When Hg3S2Cl2 (I213) is measured, the optical gap is 3.2 eV and the density is 6.827 g/cm³ (corderoite, from X-ray cell). Within HSE06 hybrid DFT, corderoite (Hg3S2Cl2) (I2_13) is found to have a calculated direct band gap of 3.10 eV, a mass density of 6.45 g/cm3 and an energy above the convex hull of competing phases of -51 meV atom⁻¹.

SbPI6 (R3) was studied in HSE06 hybrid DFT, where its calculated direct band gap equals 2.80 eV.

Rb3V5O14 (P31m) was studied in HSE06 hybrid DFT, where its calculated direct band gap equals 3.59 eV.

Y2Se3 (Pnma) was studied in HSE06 hybrid DFT, where its calculated direct band gap equals 1.05 eV.

Within HSE06 hybrid DFT, tetragonal PbTiO3 (P4mm) is found to have a calculated direct band gap of 3.98 eV.

CsLaCdTe3 (Cmcm) was studied in HSE06 hybrid DFT, where its calculated direct band gap equals 2.46 eV.

Within HSE06 hybrid DFT, 3R-AgScO2 is found to have a calculated direct band gap of 4.16 eV, a mass density of 5.54 g/cm3 and an energy above the convex hull of competing phases of -28 meV atom⁻¹.

KSi4(SeH)3Se7 (R3) was studied in r²SCAN+rVV10, where its calculated direct band gap equals 2.94 eV.

Within HSE06 hybrid DFT, La4Hf3O12 (R-3) is found to have a calculated direct band gap of 5.92 eV and a calculated electronic band gap E_g with SOC included of 5.85 eV.

ZnGa2GeO6 (R3) was studied in HSE06 hybrid DFT, where its calculated direct band gap equals 4.22 eV, its mass density equals 6.45 g/cm3 and its energy above the convex hull of competing phases equals 80 meV atom⁻¹.

Within HSE06 hybrid DFT, Sr3Ca3P2Cl6 (I213) is found to have a calculated direct band gap of 2.64 eV.

Na2ZnGeO4 (Pc) was studied in r2SCAN meta-GGA, where its calculated direct band gap equals 3.42 eV.

Within HSE06 hybrid DFT, MgAs2O4 (P42/mbc) is found to have a calculated direct band gap of 4.17 eV and a mass density of 4.00 g/cm3.

Within HSE06 hybrid DFT, Cu3AuTiSe4 (P-43m) is found to have a calculated direct band gap of 1.96 eV.

Within HSE06 hybrid DFT, Bi2PoTe2 (P-3m1) is found to have a calculated direct band gap of 0.74 eV.

Within HSE06 hybrid DFT, RbTl2GaF6 (Fm-3m) is found to have a calculated direct band gap of 5.97 eV.

KNaTe (P4/nmm) was studied in HSE06 hybrid DFT, where its calculated direct band gap equals 2.87 eV.

Within HSE06 hybrid DFT, LaBiO2Cl2 (P4/nmm) is found to have a calculated direct band gap of 4.46 eV.

PbGa2Sb2O7 (R32) was studied in HSE06 hybrid DFT, where its calculated direct band gap equals 4.44 eV and its calculated electronic band gap E_g with SOC included equals 3.59 eV.

Within HSE06 hybrid DFT, KCrSbO6 (P2/c) is found to have a calculated direct band gap of 3.37 eV.

Within HSE06 hybrid DFT, CsCd2AsI2 (P-4m2) is found to have a calculated direct band gap of 2.15 eV and a calculated electronic band gap E_g with SOC included of 1.98 eV.

Within r²SCAN+rVV10, ErOI (P4/nmm) (remark: 4f levels left out) is found to have a calculated direct band gap of 4.09 eV.

Within HSE06 hybrid DFT, Mg2ZnAs2 (I-42d) is found to have a calculated direct band gap of 1.68 eV.

ZnS2 (Pa-3) was studied in HSE06 hybrid DFT, where its calculated direct band gap equals 2.86 eV.